Calculated properties

compound; symmetry; case; method; remark; result
GdY₂Zn₃; P4/mmm, no. 123; Va_Zn⁰; r2SCAN meta-GGA; -; "vacancy formation energy of the most electronegative element 1.29 eV; M_tot(with vacancy) − M_tot(pristine) -0.02 Bohr magnetons"
3C-SiC NV⁻ colour centre at isotopic concentrations of 0.5% ²⁹Si and 3.6% ¹³C; -; -; r2SCAN with broken-symmetry determinants; -; ES − ET 0.20 eV
1.15-micrometre layer of AlIn₃P₄ containing 1 × 10¹⁵ dopant atoms per cubic centimetre; -; -; VASP (mBJ); -; "reverse breakdown voltage 74.0 V; electron ionization threshold energy 3.37 eV"
S in Al45In3N48; -; -; our DFT code (r2SCAN, Freysoldt); -; "ε(+/−) depth 0.0672 eV; effective correlation energy U -0.0329 eV; Franck-Condon ionization energy 1.04 eV"
K₂HfO₃; Pnma, no. 62; -; r2SCAN with spin-orbit coupling, ΔSCF scaled to measurement; -; Bi³⁺ A-band absorption energy 3.13 eV
KNi2As2; I4/mmm; -; r2SCAN meta-GGA; -; net magnetization 0.00 μ_B/atom
portlandite slaked lime; -; -; r2SCAN meta-GGA; -; net magnetization 0.00 μ_B/atom
4H-SiC, doped with 10^18.5 cm⁻³ Al, grown at 1525 °C with anion share 0.8; -; -; VASP (PBEsol with hybrid band edges); -; "log10 of the hole concentration in cm⁻³ 16.24; acceptor depth 0.354 eV; common logarithm of the compensating charge per cubic centimetre 14.55; μ − μ_sat -0.489 eV"
HfN on nitride planes Al·Ga·Al·Ga·Al·Ga·Al·Ga·Al·Ga·Al on GaN at +0% strain, In in channel plane 2; -; -; our DFT code (LDA); planes in order from the GaN; "sheet carrier concentration 18.2 10¹²/cm²; mean barrier height ⟨ΦB⟩ 0.739 eV; minimum buckling height of the nitride planes 0.55 Å; 2DEG depth 3.09 Å; subband spacing 0.851 eV"
Re Σ7(21-30) with two B; -; -; VASP (PBEsol); -; "GB energy -0.065 J m-2; work of separation (WoS) 6.51 J m-2; embrittling potency ΔE_emb -1.10 eV per solute"
Cu: the Cu(111) surface with 2 C and 3 O added, structure dbd640; -; -; our DFT code (PBEsol); -; relative energy (starting structure = 0) 0.10 eV
CaAcNi₄; P6₃mc, no. 186; -; r2SCAN meta-GGA; -; volume 16.5 Å^3/atom
Pt3Sn/Ru(0001) at +1% strain, 170 °C, 10000 Pa; -; -; VASP (RPBE); -; "energy change of the most favourable swap with the second atomic layer 1.03 eV; ΔE‡(O + H) 0.72 eV; activation energy for OH + H 0.75 eV; cleaning time (log10 of the value in seconds) 0.36"
SrLa₂S₃F₂; P4/nmm, no. 129; -; r2SCAN meta-GGA; -; "average surface energy of the equilibrium crystal shape 0.55 J m-2; Wulff area fraction of the main facet family 56 %; Wulff shape flatness 1.52; elongation of the crystal's equilibrium form 1; sphericity (Wulff construction) 0.85; formation energy at a particle size of 5 nm -3.061 eV per atom"
Eu₂TeF₂; I4/mmm, no. 139; -; r2SCAN meta-GGA; -; formation energy -3.24 eV per atom
Ni₃GaSb; P6̄m2, no. 187; -; r2SCAN meta-GGA; -; net magnetization 0.00 μ_B/atom